Simulation summary

compound & system & theory & remark & result \\
\hline
O vacancy in the vicinity of the a-SiO2/a-Al2O3 interface & site in the amorphous Al2O3 film, 0.6 Å off interface 1, bonds to 1 aluminum and 1 silicon & TASK & one site in one model; a lower structure may be missing; the same calculation in HSE06 missed its lab check & transition level above valence band of amorphous Al2O3 (+2/0) 1.93 eV \\
clean (001) surface of germanium with 2×1 periodicity & reaction PH3(g) → PH2* + H* (dissociative adsorption; PH2 goes to the Ga atom and H to the Ge atom) at the two atoms of one dimer (bare Ge and bare Ga), 2.56 nm² slab cell & transition-state theory on RPBE//r2SCAN+rVV10 & r2SCAN+rVV10 missed its lab check on barriers & log10 of the rate of crossing the barrier in s⁻¹ (from the gas at 1 Torr, per free site, 300 °C) -3.6; log10 of the rate of crossing the barrier in s⁻¹ (from the gas at 1 Torr, per free site, 400 °C) -2.6; log10 of the rate of crossing the barrier in s⁻¹ (from the gas at 1 Torr, per free site, 500 °C) -1.9 \\
pseudomorphic Mo overlayer on clean TiN(100) & 3 ML film & r2SCAN+rVV10 & - & work function 4.13 eV; shortest distance from the first layer to substrate N 2.08 Å; Bader charge per atom of the first layer 0.06 e; magnitude of the top layer's Hirshfeld spin moment per atom 0.60 μB; top layer's d-band centre relative to the Fermi level -0.14 eV \\
amorphous InGaZnO4 (a-InGaZnO4) & In atom (bonded to 5 O and 1 H; to 6 O without the defect; 2.09 Å from the defect) at an O vacancy holding one H (charge +1; as H on metal; the missing O was bonded to 3 In and 1 Zn; nearest metals Zn at 1.8 Å, In at 2.2 Å, In at 2.3 Å, In at 2.5 Å and Zn at 3.0 Å) & LAK on r2SCAN geometries & such values missed their lab check, which had only other elements; a learned potential made the glass & quadrupole coupling C_Q of ¹¹⁵In -222 MHz \\
hexagonal lanthanum(III) oxide & complex of an interstitial hydrogen atom and the oxygen self-interstitial, q = -1, O site (6 × La, 2.73 Å) & r²SCAN & - & Bader charge of O (mean over 2 atoms 1.2 Å from the defect's centre) -1.38 e; Bader charge of La (mean over 4 atoms 2.8 Å from the defect's centre) 2.09 e; Bader charge of La (mean over 2 atoms 2.9 Å from the defect's centre) 2.08 e; Bader charge of O (mean over 4 atoms 3.1 Å from the defect's centre) -1.37 e; Bader charge of O (mean over 2 atoms 3.5 Å from the defect's centre) -1.34 e; Bader charge of O (one atom 4.1 Å from the defect's centre) -1.44 e \\
zircon-type hafnium orthosilicate & complex of nitrogen on the oxygen site and an interstitial hydrogen atom, charge +2, C1 symmetry, local vibrational mode: the 3rd highest of 4, an asymmetric O-N-Si stretch, in a phonon gap & PBEsol at r2SCAN's lattice & its lab check passed, but had no case like this & harmonic wavenumber 831 cm-1 \\
gas-phase dissociative ionization e⁻ + dmamp → (CH3)2NCH2C(CH3)2 + O⁺ + 2 e⁻ & parent molecule: 1-dimethylamino-2-methyl-2-propoxyl radical & PBE0-D3(BJ)//ωB97X-D3(BJ) & not checked against measurements & thermochemical threshold energy at 0 K 17.75 eV \\
trigonal yttrium oxyfluoride & boron on the yttrium site & DD-RSH-CAM & this charge state isn't settled & distance from the B atom to its nearest neighbour, O (charge +4) 1.34 Å; displacement of the B atom from the lattice site (charge +4) 1.35 Å; distance from the B atom to its nearest neighbour, O (charge +3) 1.41 Å; displacement of the B atom from the lattice site (charge +3) 1.11 Å; distance from the B atom to its nearest neighbour, O (charge +1) 1.43 Å; displacement of the B atom from the lattice site (charge +1) 1.11 Å \\